* HfZrO4 (Pc), In migration by the interstitial mechanism, ordered ferroelectric, charge +1: HSE migration barrier (along [1 0 0]) 1.36 eV
* diamond-cubic Si, interstitial zirconium (Zr_i) diffusion, charge state 0, unpaired electrons: 2: CCSD(T) embedded in RPA+ (remark: At the lowest form or the saddle a carrier is only weakly bound, and spreads over much of the supercell; HSE06's own value at that k-point differs by 0.33 eV from that with the cell's usual sampling, so the defect's levels disperse or its state differs; The program warned of gap_may_close) migration barrier (in all three dimensions) 2.65 eV
* zinc-blende BN, migration of the C_N–Vac_N pair, charge state 0: RPA+ on r2SCAN's orbitals (remark: this method missed its lab check) migration barrier (in all three dimensions) 7.33 eV
* wurtzite AlN, interstitial tungsten (W_i) diffusion, charge state +2, unpaired electrons: 2: RPA+ on HSE06's orbitals (remark: this method missed its lab check) migration barrier (within the (0 0 1) plane) 2.13 eV
* Al2O3, Au migration by the interstitial mechanism, θ-phase, charge +1: RPA+ on r2SCAN's orbitals (remark: this method missed its lab check) migration barrier (along [0 1 0]) 0.40 eV
* bixbyite Sc2O3, oxygen vacancy migration, charge state +2: r²SCAN (remark: not checked against measurements) migration barrier (one hop, over the shortest distance, 2.73 Å) 0.94 eV
* garnet Y3Al5O12, interstitial sodium (Na_i) diffusion, charge state +1: HSE (remark: this method missed its lab check) migration barrier (along [1 -1 1]) 0.45 eV
* β-Ga2O3, migration of the In_Ga–Vac_Ga pair, charge state -3: HSE (remark: The r2SCAN search in the smaller supercell gave a path whose top lies 0.4 eV above this path's highest saddle in that same cell; this method missed its lab check) migration barrier (along [0 1 0]) 1.89 eV
* stannite Cu2HgGeS4 (I-42m), Cu migration by the vacancy mechanism, charge: 1, path: the easiest: r2SCAN on a learned potential's paths migration barrier 1.06 eV
* rhombohedral YOF, interstitial calcium (Ca_i) diffusion, charge state +2: HSE (remark: In r2SCAN the search met a form with two or more host atoms on other elements' sites, 2.2 eV under the path's top) migration barrier (in all three dimensions) 3.82 eV
* TlHg5Cl11 (C2/m, No. 12), thallium vacancy migration, ion charge: 1, path: the easiest: r2SCAN+rVV10 on a learned potential's paths migration barrier 1.65 eV
* bulk 2H-WSe2, interstitial palladium (Pd_i) diffusion, charge state 0: r²SCAN migration barrier (within the (0 0 1) plane) 0.64 eV
* rock-salt LiI, lithium vacancy migration, charge state -1: RPA+ on r2SCAN's orbitals migration barrier (one hop, over the shortest distance, 4.26 Å) 0.27 eV
* hexagonal La2O3, migration of the N_O–Vac_O pair, charge state -1: HSE (remark: At the highest saddle the closed shell isn't the lowest electronic state; this method missed its lab check) migration barrier (within the (0 0 1) plane) 2.02 eV
* Mg3ZnO4 (Cm, No. 8), interstitial magnesium (Mg_i) diffusion, ion charge: 2, path: the easiest: r2SCAN on a learned potential's paths migration barrier 0.74 eV
* rutile GeO2, interstitial carbon (C_i) diffusion, charge state +4: r²SCAN migration barrier (along [0 0 1]) 1.45 eV, upper bound on the migration barrier (in all three dimensions) 2.73 eV
* rutile SnO2, migration of the Al_Sn–Vac_Sn pair, charge state -5: CCSD(T) embedded in RPA+ (remark: The guest and the vacancy have formal charges of one sign, so they may repel, and be kept together only by the definition; this method missed its lab check) migration barrier (in all three dimensions) 1.99 eV
* rhombohedral LiTaO3, interstitial gallium (Ga_i) diffusion, charge state +3: r²SCAN migration barrier (within the (0 0 1) plane) 2.52 eV, upper bound on the migration barrier (in all three dimensions) 2.60 eV
* BaSi2O2N2 (Pbcn), Ba migration by the vacancy mechanism, charge: 2, path: the easiest: HSE06 on a learned potential's paths migration barrier 0.76 eV
* Ti3B4 (Immm, No. 71), boron vacancy migration, path: the easiest: r2SCAN on a learned potential's paths migration barrier 1.68 eV
* zinc-blende InP, migration of the Ge_In–Vac_In pair, charge state -2: RPA+ on r2SCAN's orbitals (remark: r2SCAN's gap at that k-point is only 0.34 eV in one structure, and the RPA is unsure at small gaps; this method missed its lab check) migration barrier (in all three dimensions) 2.63 eV
* Ca3(BH4)3(BO3) (Cmc21), Ca migration by the vacancy mechanism, charge: 2, path: the easiest: r2SCAN on a learned potential's paths migration barrier 1.43 eV
* V4Zn5 (I4/mmm, No. 139), zinc vacancy migration, path: the easiest: r2SCAN on a learned potential's paths migration barrier 0.40 eV
* Nb3Si2 (P4/mbm, No. 127), interstitial niobium (Nb_i) diffusion, path: the easiest: r2SCAN on a learned potential's paths migration barrier 0.12 eV